DFT results

Formula, Space group, System, Method, Formation energy [eV atom⁻¹], expt.
Sc3MgZr4VTc15, "P3m1, no. 156", -, PBEsol, -0.26, -
PbGeTeSe, "Cm, no. 8", -, r2SCAN+rVV10, -0.34, -
Cs2AlOHF5, P2, -, r2SCAN+rVV10, -2.96, -
chromium(IV) oxide, "Pbcn, no. 60", -, r2SCAN+rVV10, -2.21, CrO2 (P42/mnm): formation enthalpy -590 kJ/mol (298 K)
Sn3W4S14, P312, no spin, HSE06+D3, -0.71, -
bcc sulfur(VI) fluoride, "Im-3m, no. 229", -, optB86b-vdW, -1.81, -
BiInS, "C2/m, no. 12", -, r2SCAN+rVV10, -0.43, -
K2AgVSe4, Fddd, -, r2SCAN+rVV10, -0.95, -
Bi3FeO6, "Cmc21, no. 36", -, r2SCAN+U, -1.39, -
MoTc6C, "P3m1, no. 156", -, r2SCAN, 0.03, -
HfSnSe4, P2/c, -, r2SCAN+rVV10, -0.94, -
BiPo5Te4, "R-3m, no. 166", -, r2SCAN+rVV10, -0.03, -
LaBi3Ge3Se9S3, "R3c, no. 161", -, r2SCAN, -0.51, -
ordered SrLaHg0.5Zn0.5Tl, "P-4m2, no. 115", -, r2SCAN, -0.48, -
silicon(IV) sulfide, "I-42d, no. 122", -, HSE06, -0.74, SiS2 (Ibam): formation enthalpy -250.6 kJ/mol (298 K)
K4Zn7Sn6Sb10, "R3m, no. 160", -, HSE06, -0.21, -